First-principles data

With DFT-PBE, we obtain for the (11-20) surface of GaAl2Sb3 (space group P3m1) (8.8 Å film) a surface energy of 0.5 J/m².

Calculations on tetragonal TaNbN(100) surface (space group P4/nmm) (7.9 Å thin film) with PET-OMat-S (machine-learned potential) yield a surface energy of 2.1 J/m².

With DFT-PBEsol, we obtain for the (10-10) surface of MgZnO2 (space group R-3m) (3.5 Å film) a surface energy of 1.6 J/m².

With PW91, we obtain for the (111) surface of PdPt3 (space group Pm-3m) (11.4 Å film) (remark: doubtful: it includes the strain energy of another functional's geometry) a surface energy of 1.5 J/m².

Calculations on a (001)-oriented surface of orthorhombic indium(I) chloride (InCl) (space group Cmcm) (15.8 Å thin film) with PET-OMAD-S (machine-learned potential) yield a surface energy of 0.2 J/m².

With optB86b-vdW, we obtain for the (11-20) surface of CoCu (space group P-6m2) (6.2 Å film) (remark: doubtful: it includes the strain energy of another functional's geometry) a surface energy of 2.3 J/m².

With CHGNet 0.3.0 (machine-learned potential), we obtain for rhombohedral Si₂CGe(11-20) surface (space group R3m) (5.0 Å thin film) a surface energy of 0.8 J/m².

Calculations on the (010) surface of HfTiS4 (space group Cmmm) (12.6 Å film) with DFT-PBEsol yield a surface energy of 0.4 J/m².